DFT results

Within DFT (r2SCAN), C₄CuGaP₄ [P-43m] is found to have a mh* (harmonic average over directions) of 1.266 m₀ and a highest zone-center phonon frequency of the computed cell of 1448 cm^-1.
IrSbZr [F-43m] was studied in DFT (r2SCAN), where its mh* (harmonic average over directions) equals 0.339 m₀.
Ba₃Ge₁₆Sr₅ [Pm] was studied in vdW-DF-C09, where its mh* (harmonic average over directions) equals 0.316 m₀.
Li2GeN2 [I4/mmm] was studied in AM05, where its mh* (harmonic average over directions) equals 1.163 m₀, its polycrystalline shear modulus in the Voigt-Reuss-Hill approximation equals 10.55 GPa, its Young's modulus (Voigt–Reuss–Hill average) equals 29.20 GPa, its C11 equals 58.10 GPa and its C12 equals 17.66 GPa.
Within DFT (r2SCAN), Al₄Ga₃InP₈ [R3m] is found to have a mh* (harmonic average over directions) of 0.404 m₀.
Within v2-sregTM, Ba₂S₃Sr [Immm] is found to have a mh* (harmonic average over directions) of 0.616 m₀.
Within AM05, CdBe4S2Se3 [Imm2] (remark: doubtful) is found to have a mh* (harmonic average over directions) of 0.538 m₀.
Within DFT (r2SCAN), MgZn6Se5Te2 [R3m] is found to have a mh* (harmonic average over directions) of 0.392 m₀.
Cd₄HgS₆Zn [P3m1] was studied in DFT (r2SCAN), where its mh* (harmonic average over directions) equals 0.401 m₀.
Within r2SCAN+rVV10, GePd₂S₈Si [P-1] is found to have a mh* (harmonic average over directions) of 0.912 m₀.
Cs2ZnGeCl6 [Fm-3m] was studied in vdW-DF3-opt1, where its mh* (harmonic average over directions) equals 0.627 m₀.
Br₃Hg₂I [Cm] was studied in r2SCAN+D3(BJ), where its mh* (harmonic average over directions) equals 0.855 m₀.
AgNb₃O₈ [C2/c] was studied in r2SCAN+D3(BJ), where its mh* (harmonic average over directions) equals 2.070 m₀.
Within DFT-PBEsol, Br₆InNa₂Sb [R3] is found to have a mh* (harmonic average over directions) of 0.441 m₀, a polycrystalline shear modulus in the Voigt-Reuss-Hill approximation of 4.97 GPa, a Young's modulus (Voigt–Reuss–Hill average) of 13.57 GPa, a C11 of 22.06 GPa, a C12 of 14.10 GPa and a C13 of 14.23 GPa.
Within DFT-PBEsol, Cl₃InTl [R3] is found to have a mh* (harmonic average over directions) of 1.104 m₀, a polycrystalline shear modulus in the Voigt-Reuss-Hill approximation of 4.42 GPa, a Young's modulus (Voigt–Reuss–Hill average) of 12.27 GPa, a C11 of 28.77 GPa and a C12 of 21.20 GPa.
CaO₃Pd [R-3] was studied in DFT-PBEsol (remark: doubtful), where its mh* (harmonic average over directions) equals 3.643 m₀.